Computed values

Ti₃WCo₈ (space group R3m, no. 160) | DFT (PBEsol) | net magnetic moment 0.00 μB/atom